Calculated properties

FrYV2O7 in R3m by DFT-r2SCAN → formation enthalpy -2.91 eV/atom
Mg3BiN in Pm-3m by DFT-r2SCAN → formation enthalpy -0.64 eV/atom
K2Si2O5 in R3, #146 by DFT-r2SCAN → formation enthalpy -2.71 eV/atom; vs experiment: K2Si2O5 (γ): formation enthalpy = -593.5 kcal/mol (298 K)
ordered VBr0.5Cl1.5 in R-3m, #166 by DFT-r2SCAN → formation enthalpy -1.61 eV/atom
FeAgRbF6 in Pmmm, #47 by r2SCAN+U → formation enthalpy -2.30 eV/atom
PdIr2Hf in P4/mmm, #123 by DFT-r2SCAN → formation enthalpy -0.77 eV/atom
ThCs2I3Cl3 in P1, #1 by DFT-r2SCAN → formation enthalpy -2.07 eV/atom
Ti4Rb4Si3O16 in R3m, #160 by DFT-r2SCAN → formation enthalpy -2.98 eV/atom
Pd3SeS3Cl2 in Cm, #8 by DFT-r2SCAN → formation enthalpy -0.44 eV/atom
Ni3V in P63/mmc, #194 by DFT-r2SCAN → formation enthalpy -0.18 eV/atom
MgSr2H6 in P-3m1, #164, non-spin-polarized by DFT-r2SCAN → formation enthalpy -0.54 eV/atom
Ta4W2C3N3 in R-3m by DFT-r2SCAN → formation enthalpy -0.68 eV/atom